formula; case; functional; remark; result
am-InGaZnO4 with a surface OH concentration of 6.9 per nm²; "N atom (in C11H24N3Zr; bonded to 2 C and Zr, and to Ga of the surface) of reacted ZrCp(NMe2)3 (turned into C11H24N3Zr (with H from the slab, on Ga and O)), at a coverage of 0.86/nm²"; r2SCAN ΔSCF on r2SCAN+rVV10 geometries; "its lab check passed, but had no case like this; one small patch, and a learned potential made the glass; the surface is metastable, as it has a lower form; other products may be lower"; N 1s core-electron binding energy (CEBE) from the adsorbate-free substrate's vacuum level on a scale anchored to one measured line 403.68 eV
am-Al2O3 with a surface OH concentration of 7.2 per nm²; N atom (bonded to N and C, and to Al of the surface) of intact adsorbed benzotriazole, at a coverage of 0.90/nm²; r2SCAN ΔSCF on r2SCAN+rVV10 geometries; "its lab check passed, but had no case like this; one small patch, and a learned potential made the glass; the surface is metastable, as it has a lower form"; N 1s core-electron binding energy (CEBE) from the adsorbate-free substrate's vacuum level on a scale anchored to one measured line 405.46 eV
Ru(0001)-p(2×2)-O (θ = 1/4, hcp sites); N atom (bonded to 3 C) of intact adsorbed NEt3, at a coverage of 0.99/nm²; PBEsol ΔSCF on r2SCAN+rVV10 geometries; its lab check passed, but had no case like this; Fermi-referenced N 1s XPS binding energy calibrated to a single measured peak 398.79 eV
β-Si3N4(0001) surface with 6.0 NH2 and 6.0 NH groups per nm²; "N atom (in C3H12HfN3; bonded to 2 C and Hf) of the adsorbed product of the step N-Hf(NH2)(NEtMe)2* + NH3 → N-Hf(NH2)2(NEtMe)* + HNEtMe (earlier: Hf(NEtMe)4 binds at N-H and loses NEtMe as HNEtMe, then NH3 replaces the grafted group's NEtMe with NH2, releasing HNEtMe), at a coverage of 0.67/nm²"; HSE06 ΔSCF on r2SCAN+rVV10 geometries; "its lab check passed, but had no case like this; the product may have lower forms"; "N 1s core-electron binding energy (CEBE) from the adsorbate-free substrate's vacuum level on a scale anchored to one measured line 401.44 eV; N 1s core-level shift with respect to the substrate line 1.00 eV"
dried amorphous SiO2, with strained, exposed Si and 1.4 free OH per nm²; N atom (bonded to 2 C, and to Si of the surface) of intact adsorbed pyridine, coverage 0.69 per nm²; HSE06 ΔSCF on r2SCAN+rVV10 geometries; "its lab check passed, but had no case like this; one small patch, and a learned potential made the glass; the surface is metastable, as it has a lower form"; N 1s core-electron binding energy (CEBE) from the adsorbate-free substrate's vacuum level on a scale anchored to one measured line 407.09 eV
clean TiN(100) slab; "surface N atom (bonded to 5 Ti, and to Ru of the adsorbate; 0.1 Å below the adsorbate-free surface's top heavy atom) beside intact adsorbed (benzene)(1,3-cyclohexadiene)ruthenium, at a coverage of 0.86/nm²"; RPBE ΔSCF on r2SCAN+rVV10 geometries; "its lab check passed, but had no case like this; partly dissociated, with a bond stretched by over 18%"; "Fermi-referenced N 1s XPS binding energy calibrated to a single measured peak 397.41 eV; N 1s core-level shift with respect to the substrate line 0.19 eV"
p(2×2) asymmetric-dimer reconstruction of clean Si(100); N atom (bonded to 2 H and N) of intact adsorbed N2H4, at a coverage of 0.85/nm²; HSE06 ΔSCF on r2SCAN+rVV10 geometries; "at best metastable, as a reacted form is lower; less sure, as electrons probably drifted into a level that the hole pulls down"; N 1s core-electron binding energy (CEBE) from the adsorbate-free substrate's vacuum level on a scale anchored to one measured line 405.49 eV
Ir(111) (clean surface); "N atom (bonded to 2 C and Ti, and to Ir of the surface; one of 3 alike) of intact adsorbed Ti(NMe2)4, at a coverage of 0.98/nm²"; r2SCAN ΔSCF on r2SCAN+rVV10 geometries; its lab check passed, but had no case like this; Fermi-referenced N 1s XPS binding energy calibrated to a single measured peak 398.67 eV